RPBE run on B segregant at the O-terminated Cu(111)/SiO2(0001) coincidence interface (SiO2 as α-quartz), one solute per 0.66 nm² of interface, lattice-matched at 4:1 surface cells with a 0° twist, mismatch strain of 2.8% and 2.8% taken up by SiO2 (remark: not checked against measurements; an idealized interface, with no sites tried inside the SiO2) finished: ΔE_seg for the lowest-energy segregation site, bulk Cu interstitial reference (negative = attractive) = -2.94 eV
r²SCAN run on H at the Σ7 (111) twist grain boundary in fcc Cu, most stable interstitial site, one solute atom per 1.16 nm² (remark: this method missed its lab check) finished: energy change on moving the solute from an interstitial site in bulk Cu to the segregation site = -0.16 eV
r²SCAN run on B at the Cu(111)/α-Al2O3(0001) coincidence interface with Al-terminated α-Al2O3, most open Cu site, solute density 1/0.72 nm⁻², coincidence cell 13:4, twist 13.9°, ε(Al2O3) = -4.2%, -4.2% (remark: not checked against measurements; an idealized interface, with no sites tried inside the Al2O3; the cell's two interfaces act on each other across the thin layer; a lower, rearranged form isn't counted) finished: energy change on moving the solute from an interstitial site in bulk Cu to the segregation site = -0.09 eV